DFT results

When IrFeO₄ (Cmmm, No. 65) (temperature: 300) is calculated with HSE06 (remark: without scattering by spins), the largest principal value of the lattice thermal conductivity tensor at 300 K (HSE06, phonon BTE) is 46.83 W/(m·K), the mean phonon thermal conductivity κph at 300 K for isotopically pure material (Boltzmann transport, HSE06) is 28.52 W/(m·K), the a-axis lattice thermal conductivity at 300 K (BTE, HSE06) is 15.37 W/(m·K), the κ_lat along the b axis at 300 K from the phonon Boltzmann equation in HSE06 is 22.96 W/(m·K) and the c-axis lattice thermal conductivity at 300 K from the Boltzmann transport equation with HSE06 is 46.83 W/(m·K).